Calculated properties

DFT-PBE gives Mn3Fe2RuAs3 in Amm2 (-0.8% uniaxial strain along [100]) a theoretical electronic band gap of 0.00 eV.